DFT results

## CaPdGa (Pbcm)
r2SCAN results
mean net atomic charge of Ca from Bader analysis: 1.35 e
mean net atomic charge of Pd from Bader analysis: -1.22 e
mean net atomic charge of Ga from Bader analysis: -0.13 e

## TaVGeC (P-6m2)
r2SCAN results
mean net atomic charge of Ta from Bader analysis: 1.47 e
mean net atomic charge of V from Bader analysis: 1.28 e
mean net atomic charge of Ge from Bader analysis: -0.86 e
mean net atomic charge of C from Bader analysis: -1.89 e

## TmOI (P4/nmm)
r2SCAN+rVV10 results
mean net atomic charge of Tm from Bader analysis: 2.12 e
mean net atomic charge of O from Bader analysis: -1.41 e
mean net atomic charge of I from Bader analysis: -0.71 e

## SmRhH6 (R-3m)
r2SCAN results
mean net atomic charge of Sm from Bader analysis: 2.04 e
mean net atomic charge of Rh from Bader analysis: 0.02 e
mean net atomic charge of H from Bader analysis: -0.34 e